GGA-PBEsol gives V(As)⁰ in tetragonal CaCo2As2 (calcium cobalt arsenide) (I4/mmm) (supercell of 25 atoms) an average DOS within approximately ±0.4 eV of the Fermi level of 0.768 states/eV per atom, a spin polarisation near the Fermi level of 8.43 %, a net spin magnetic moment per cell of 3.306 Bohr magnetons and a largest on-site spin moment of 0.471 Bohr magnetons.